Calculations on Ti5TaN6 [C2/m] with DFT (r2SCAN) yield a resistivity times mean free path along worst axis of 6.60 ×10⁻¹⁶ Ω m².
With DFT (r2SCAN), we obtain for VRh2Zn [P4/mmm] a resistivity times mean free path along worst axis of 14.8 ×10⁻¹⁶ Ω m² and a spin polarisation of current of 68 %.
With DFT (r2SCAN), we obtain for Ca2Pd7 [R-3m] a resistivity times mean free path along worst axis of 18.4 ×10⁻¹⁶ Ω m² and a spin polarisation of current of 5 %.
Calculations on Mg5InGa2 [Imm2] with DFT (r2SCAN) yield a resistivity times mean free path along worst axis of 15.9 ×10⁻¹⁶ Ω m².
Calculations on LaY2Cu [P4mm] with DFT (r2SCAN) yield a resistivity times mean free path along worst axis of 83.3 ×10⁻¹⁶ Ω m² and a spin polarisation of current of -6 %.
With DFT (r2SCAN), we obtain for La6Ir2PtN [P21/c] a resistivity times mean free path along worst axis of 38.5 ×10⁻¹⁶ Ω m².
With r²SCAN+U, we obtain for CaCu3V4O12 [R-3] a resistivity times mean free path along worst axis of 361 ×10⁻¹⁶ Ω m² and a spin polarisation of current of 100 %.
With DFT (r2SCAN), we obtain for Ti4Mo2In3C3 [C2/c] a resistivity times mean free path along worst axis of 47.4 ×10⁻¹⁶ Ω m².
Calculations on La2CoNi2 [Immm] with DFT (r2SCAN) yield a resistivity times mean free path along worst axis of 31.9 ×10⁻¹⁶ Ω m².
With DFT (r2SCAN), we obtain for Ti6VMn2 [C2/m] a resistivity times mean free path along worst axis of 50.3 ×10⁻¹⁶ Ω m².
Calculations on Tb2FeGa8 [P4/mmm] with DFT (r2SCAN) yield a resistivity times mean free path along worst axis of 23.4 ×10⁻¹⁶ Ω m².
With DFT (r2SCAN), we obtain for Ti6C2O3N [C2/m] a resistivity times mean free path along worst axis of 25.8 ×10⁻¹⁶ Ω m².
Calculations on Dy2CdGe2 [P4/mbm] with DFT (r2SCAN) yield a resistivity times mean free path along worst axis of 41.0 ×10⁻¹⁶ Ω m².
Calculations on Y4CTeSe2 [P2/m] with DFT (r2SCAN) yield a resistivity times mean free path along worst axis of 48.5 ×10⁻¹⁶ Ω m².
With DFT (r2SCAN), we obtain for Ni5AlSi [P4/mmm] a resistivity times mean free path along worst axis of 13.8 ×10⁻¹⁶ Ω m² and a spin polarisation of current of 5 %.
Calculations on Sr2BiZrO6 [P21/c] with DFT (r2SCAN) yield a resistivity times mean free path along worst axis of 33.0 ×10⁻¹⁶ Ω m².
Calculations on Pd2Au3Bi4 [C2/m] with DFT (r2SCAN) yield a resistivity times mean free path along worst axis of 25.2 ×10⁻¹⁶ Ω m².
Calculations on YPt4In4 [P63/mmc] with DFT (r2SCAN) yield a resistivity times mean free path along worst axis of 54.8 ×10⁻¹⁶ Ω m².
With DFT (r2SCAN), we obtain for Y4PdSe2S [P2/m] a resistivity times mean free path along worst axis of 30.0 ×10⁻¹⁶ Ω m².
With DFT (r2SCAN), we obtain for HfNb3C4 [Cmmm] a resistivity times mean free path along worst axis of 10.3 ×10⁻¹⁶ Ω m².
With DFT (r2SCAN), we obtain for V4AlC2Sb [P-6m2] a resistivity times mean free path along worst axis of 47.6 ×10⁻¹⁶ Ω m².
With DFT (r2SCAN), we obtain for Nb12AlSn3 [Pmmm] a resistivity times mean free path along worst axis of 13.5 ×10⁻¹⁶ Ω m².
Calculations on Ti2NiSb2 [P63/mmc] with DFT (r2SCAN) yield a resistivity times mean free path along worst axis of 54.3 ×10⁻¹⁶ Ω m².
Calculations on Zr3Pd3Zn2 [P63/mcm] with DFT (r2SCAN) yield a resistivity times mean free path along worst axis of 18.4 ×10⁻¹⁶ Ω m².